With optB88-vdW//rev-vdW-DF2, we obtain for an adlayer of CO on Ru(10-11) (0.93 nm² cell) (remark: a forced packing, past saturation) an average adsorption energy per adsorbate at a coverage of 16.2 nm⁻² (negative if bound) of -1.30 eV.